Calculations on the (10-110) surface plane of Ti5CN4 (No. 166) with DFT (r2SCAN) yield a molecular NH3 adsorption energy (DFT, r2SCAN) of -0.70 eV. Calculations on the (100) surface of Sc3Se3S (I4132) with DFT (r2SCAN) yield a molecular NH3 adsorption energy (DFT, r2SCAN) of -1.11 eV. Calculations on the (010) surface plane of La5As4Se (No. 71) with DFT (r2SCAN) yield a molecular NH3 adsorption energy (DFT, r2SCAN) of -0.83 eV. Calculations on the (10-11) surface plane of Sc4SbS3 (No. 194) with DFT (r2SCAN) yield a molecular NH3 adsorption energy (DFT, r2SCAN) of -1.28 eV. With DFT (r2SCAN), we obtain for the (021) surface plane of Zr2CdIn (No. 65) a molecular NH3 adsorption energy (DFT, r2SCAN) of -1.07 eV. With DFT (r2SCAN), we obtain for the (112) surface plane of Y2Zn7Al (No. 115) a molecular NH3 adsorption energy (DFT, r2SCAN) of -1.13 eV. With DFT (r2SCAN), we obtain for the (110) surface of SrCu3Ga2 (Cmcm) a molecular NH3 adsorption energy (DFT, r2SCAN) of -0.80 eV. Calculations on the (10-14) surface plane of Y2AsS (No. 166) with DFT (r2SCAN) yield a molecular NH3 adsorption energy (DFT, r2SCAN) of -0.94 eV. With DFT (r2SCAN), we obtain for the (110) surface plane of FeAlSi (No. 107) a molecular NH3 adsorption energy (DFT, r2SCAN) of -0.71 eV. With DFT (r2SCAN), we obtain for the (100) surface plane of PrCoB (No. 129) a molecular NH3 adsorption energy (DFT, r2SCAN) of -0.98 eV. Calculations on the (211) surface plane of Hf4Co7Ge6 (No. 229) with DFT (r2SCAN) yield a molecular NH3 adsorption energy (DFT, r2SCAN) of -1.47 eV. With DFT (r2SCAN), we obtain for the (0001) surface plane of Ta4AlC3 (No. 194) a molecular NH3 adsorption energy (DFT, r2SCAN) of -1.32 eV. With DFT (r2SCAN), we obtain for the (110) surface plane of Tb5Zn4Tl (No. 123) a molecular NH3 adsorption energy (DFT, r2SCAN) of -1.06 eV. Calculations on the (010) surface plane of Th2Co2Tl (No. 65) with DFT (r2SCAN) yield a molecular NH3 adsorption energy (DFT, r2SCAN) of -0.64 eV. Calculations on the (001) surface of Y3Si5 (Fdd2) with DFT (r2SCAN) yield a molecular NH3 adsorption energy (DFT, r2SCAN) of -0.84 eV. With DFT (r2SCAN), we obtain for the (010) surface plane of CaNiIn4 (No. 63) a molecular NH3 adsorption energy (DFT, r2SCAN) of -0.88 eV.